DFT results

1. Pd5InAs (space group P4/mmm): phonons alone in r2SCAN, at 300 K electron λ_mfp (300 K, r2SCAN, any SOC correction applied) 28.7 nm, intrinsic (phonon-limited) resistivity ρ at 300 K 12.76 μΩ cm